Calculations on the initial uptake of tricarbonyl(trimethylenemethane)ruthenium after the inhibitor acetylacetone (enol) (100 Pa; a layer with a one-molecule gap in each cell wherever it stays) on bare Ru(0001) versus hydroxylated monoclinic ZrO2(-111), with 4.5 bridging OH per nm² (precursor at 10 Pa) with transition-state theory on rev-vdW-DF2//r2SCAN+rVV10 (no better than guessing on published processes) (remark: this method missed its lab check on sticking probabilities; first steps on ideal surfaces, not a film's selectivity; the limits are for a further step that takes 1 s or no time; this approach missed its lab check on selectivity; uptake on Ru(0001) is rough; uptake on ZrO2 may be too low) yield a lower limit of the common logarithm of the Ru(0001)-to-ZrO2 uptake-rate ratio at 150 °C of 17.8, a lower limit of the common logarithm of the Ru(0001)-to-ZrO2 uptake-rate ratio at 250 °C of 14.3, a lower limit of the common logarithm of the Ru(0001)-to-ZrO2 uptake-rate ratio at 350 °C of 12.0, an upper limit of the log10 uptake-rate ratio Ru(0001)/ZrO2 at 150 °C of 22.5, an upper limit of the log10 uptake-rate ratio Ru(0001)/ZrO2 at 250 °C of 19.2 and an upper limit of the log10 uptake-rate ratio Ru(0001)/ZrO2 at 350 °C of 16.1.